First-principles data

compound	space group	theory	result
Ba5Sb2O2	C2/m	r2SCAN+rVV10	energy spacing of the two uppermost valence bands 0.14 eV
Zn$_3$Pd$_4$Zr	R$\bar{3}$m	r2SCAN meta-GGA	DOS at E$_F$ 0.41 per eV per atom
Ba$_4$SiAs$_4$	P$\bar{4}$3n	r2SCAN+rVV10	theoretical band gap 1.24 eV
AlCrW	Pnma	r2SCAN meta-GGA	W spin moment magnitude (with SOC) 0.49 μ_B; Cr spin moment magnitude (with SOC) 1.70 μ_B
Ga$_2$Pt$_5$Ca	Immm	r2SCAN meta-GGA	formation energy -0.75 eV atom⁻¹
Ni$_3$Cs$_2$Se$_4$	Fmmm	r2SCAN+rVV10	Bader partial charge averaged over Cs sites 0.77 e; Bader partial charge averaged over Ni sites 0.34 e; Bader partial charge averaged over Se sites -0.64 e
Mo$_2$Y$_2$Ge$_2$C	C2/m	r2SCAN meta-GGA	bulk modulus 137 GPa
AlTaGe	C2/c	r2SCAN meta-GGA	Im ε$_{inter}$ at ħω = 0.5 eV 29; Im ε$_{inter}$ at ħω = 0.75 eV 22; Im ε$_{inter}$ at ħω = 1 eV 19; Im ε$_{inter}$ at ħω = 1.25 eV 21; Im ε$_{inter}$ at ħω = 1.5 eV 22; Im ε$_{inter}$ at ħω = 2 eV 20
Sn$_5$Mg$_3$	Cmmm	r2SCAN meta-GGA	minimum magnesium–tin bond distance d$_{min}$ 3.03 Å
NdBaNaSi$_3$O$_9$	P2$_1$2$_1$2$_1$	r2SCAN meta-GGA	electron DOS effective mass 0.46 mₑ; CB effective density of states at 300 K 7.8e+18 per cm³; gap to the next-higher conduction band 0.77 eV; m$_h$ 8.9 mₑ; m$_{dh}$* 6.1 mₑ; effective valence band density of states (300 K) 3.8e+20 per cm³
monoclinic potassium titanium sulfide K2TiS3	C2/c	r2SCAN+rVV10	elastic stiffness constant C$_{44}$ 21.2 GPa; elastic stiffness constant C$_{55}$ 4.7 GPa; elastic stiffness constant C$_{66}$ 9.1 GPa; elastic stiffness constant C$_{15}$ 0.9 GPa; elastic stiffness constant C$_{25}$ -3.1 GPa; elastic stiffness constant C$_{35}$ 3.2 GPa
MgB$_{12}$C$_2$	Imma	r2SCAN meta-GGA	elastic stiffness constant C$_{11}$ 551 GPa; elastic stiffness constant C$_{12}$ 33.1 GPa; elastic stiffness constant C$_{13}$ 115 GPa; elastic stiffness constant C$_{22}$ 569 GPa; elastic stiffness constant C$_{23}$ 59.2 GPa; elastic stiffness constant C$_{33}$ 581 GPa